First-principles data

r²SCAN run on PON (space group I212121), (001) surface finished: surface energy = 1.42 J/m²
DD-r2SCANH with spin-orbit coupling run on trigonal Al1 B6 Ga5 O18 (space group No. 147) finished: calculated band gap = 8.13 eV
r²SCAN run on orthorhombic Cs3 O5 V1 (space group No. 19) finished: calculated band gap = 3.48 eV
r²SCAN run on tetragonal silver tin phosphide Ag3Sn5P6 (space group No. 121) finished: energy of formation = -0.01 eV per atom
r²SCAN run on Pd2PtCu4 (space group P-1) finished: energy of formation = -0.13 eV per atom
r²SCAN run on cubic antiperovskite Li3OCl (110) surface finished: surface energy = 0.66 J/m²
r²SCAN run on cubic yttrium thorium nitride Y3ThN4 (space group No. 221) finished: energy of formation = -1.90 eV per atom
PBEsol run on tetragonal Ni2CuGa intermetallic (space group No. 139) finished: volume = 11.2 Å³ per atom
r2SCAN+rVV10, against HSE06's band edges run on orthorhombic N4 P2 Pb1 (space group No. 33), Si at the P position (Si_{P}) finished: dopant acceptor level above the valence-band top = 0.74 eV, defect's deepest level, from the nearer band edge = 0.74 eV
HSE06 run on tetragonal magnesium titanium nickel antimonide MgTiNi2Sb2 (space group No. 122) finished: energy of formation = -0.67 eV per atom
r2SCAN+rVV10 run on tetragonal Ca1 Co3 Mg1 Na1 Si3 Y1 (space group No. 129) finished: energy of formation = -0.51 eV per atom
r²SCAN run on orthorhombic Co2Rh intermetallic (space group No. 63) finished: density = 10.20 g/cm³, energy above competing phases = 34 meV/atom, cohesive energy = 4.95 eV/atom, states at Fermi level = 0.79 per eV per atom
r²SCAN run on cubic radium zirconium oxide RaZrO3 (space group No. 221) finished: calculated band gap = 3.71 eV
r2SCAN+rVV10 run on orthorhombic scandium ruthenium bromide Sc4RuBr6 (110) surface (space group No. 55) finished: surface energy = 0.17 J/m²
r²SCAN run on Ti2Au2BN (space group P-3m1) finished: volume = 12.6 Å³ per atom
HSE06 run on Na2CaAl2SiO4(PO4)2 (space group Ibca) finished: calculated least direct gap = 6.99 eV
r2SCAN+rVV10 run on cubic cesium copper telluride CsCuTe (space group No. 198) finished: calculated band gap = 1.56 eV
r²SCAN run on orthorhombic In12 Mg2 P1 Sn10 Te23 (space group No. 44) finished: density = 6.34 g/cm³, energy above competing phases = 83 meV/atom, cohesive energy = 2.86 eV/atom, states at Fermi level = 0.33 per eV per atom
r²SCAN run on monoclinic lithium bismuth tungsten oxide LiBiW2O8 (010) surface (space group No. 13) finished: surface energy = 0.24 J/m²
DD-r2SCANH with spin-orbit coupling run on cubic strontium aluminum tungsten oxide Sr4Al6WO16 (space group No. 217) finished: calculated band gap = 7.33 eV
r2SCAN+rVV10 run on orthorhombic Ge1 Sr4 Te2 (space group No. 55) finished: net moment = 0.00 μB per atom
r2SCAN+U run on K2CoCr4O14·2H2O (space group P-1) finished: density = 2.78 g/cm³, energy above competing phases = 2 meV/atom
RPBE run on orthorhombic WTe2 (001) surface finished: adsorption energy of H by RPBE = 0.89 eV
r2SCAN+rVV10 run on cubic potassium bismuth sulfide K3BiS3 (space group No. 198) finished: bulk modulus = 19 GPa